- ZrW2Si2 in P4/mbm, No. 127, lattice fixed to that of ZrTa2Si2: vdW-DF-cx average DOS within approximately ±0.2 eV of the Fermi level 0.659 states/eV per atom
- ZrAu4Zn3 in P4/mmm, No. 123: r²SCAN+SOC average DOS within approximately ±0.2 eV of the Fermi level 0.467 states/eV per atom